First-principles data

When Al6As3Sb2P (space group Cm, #8) is calculated with PBE (remark: doubtful: it includes the strain energy of another functional's geometry), the energy of mixing ΔE_mix (reference states: Al2AsSb and Al2AsP, both in space group R3m) is 0.637 meV atom⁻¹.